DFT results

1. Pd15Se2 [No. 51]: r²SCAN E_f -0.07 eV per atom
2. Bi3In3O2F14 [No. 7]: r²SCAN+rVV10 E_f -2.56 eV per atom
3. zinc tin nitride [No. 157]: r²SCAN+rVV10 E_f -0.12 eV per atom
4. CsHf15N18 [No. 189]: r²SCAN+rVV10 E_f -1.87 eV per atom